Computed values

When rhombohedral scandium niobium carbide ScNbC2 [R-3m, No. 166] (-0.5% biaxial strain in the (0001) plane ({111} of the parent cubic lattice)) is calculated with r²SCAN, the DOS within ~0.4 eV of E_F is 0.152 states/eV per atom.
When an As_Si center in tetragonal niobium cobalt silicide Nb4CoSi [P4/mcc, No. 124] (substituted fraction x = 1/4) is calculated with r²SCAN, the DOS within ~0.4 eV of E_F is 0.807 states/eV per atom.
When TaWSi4 [C2/m] is calculated with r2SCAN+SOC, the DOS within ~0.4 eV of E_F is 0.231 states/eV per atom.
We ran DFT-LDA on orthorhombic ordered Hf0.5Zr0.5As2 [Pmn2_1, No. 31] and found that its DOS within ~0.4 eV of E_F is 0.171 states/eV per atom.
We ran r2SCAN+SOC on a neutral Ti vacancy in HfTiGa4 [I-4m2] (24-atom cell) and found that its DOS within ~0.4 eV of E_F is 0.331 states/eV per atom.
When Fe substituting for Cu (12-fold site) in Cu2Sb [P4/nmm] (1 in 16) is calculated with GGA-PBE, the DOS within ~0.4 eV of E_F is 0.381 states/eV per atom, the spin polarisation in the vicinity of the Fermi level is -15.73 %, the net spin magnetic moment per cell is 2.183 Bohr magnetons and the maximum spin magnetic moment on a single atom is 2.137 Bohr magnetons.
When a neutral W_Ta center in trigonal TaWS3Se [P3m1, No. 156] (24-site supercell) is calculated with DFT-LDA (remark: doubtful), the DOS within ~0.4 eV of E_F is 0.271 states/eV per atom.
We ran PW91 on Sn substituting for Ga in CuGaSe2 [P3m1] (1 in 9) and found that its DOS within ~0.4 eV of E_F is 0.144 states/eV per atom.
We ran r²SCAN on a neutral Ge vacancy in LaAlGe [I41md] (30-atom cell) and found that its DOS within ~0.4 eV of E_F is 0.355 states/eV per atom.
When cubic beryllium nickel silicide Be4NiSi [F-43m, No. 216] is calculated with GGA-PBEsol (remark: doubtful), the DOS within ~0.4 eV of E_F is 0.239 states/eV per atom.
We ran GGA-PBE on a neutral Hf_Zr center in orthorhombic ordered Hf0.75Zr0.25C [Pmmm, No. 47] (32-site supercell) (remark: doubtful) and found that its DOS within ~0.4 eV of E_F is 0.145 states/eV per atom.
We ran GGA-PBEsol on a N_C center (site 2 of 3) in rhombohedral hafnium tantalum carbide Hf2Ta3C5 [R-3m, No. 166] (with 20% nitrogen) and found that its DOS within ~0.4 eV of E_F is 0.273 states/eV per atom.